First-principles data

compound & symmetry & theory & result \\
\hline
PbCo2Nb & Fm-3m, No. 225 & rMGGAC & magnetic moment per atom 0.7 μB/atom \\
SnCuAu2 & Fm-3m, No. 225 & r2SCAN & ΔEf 0.0 eV/atom \\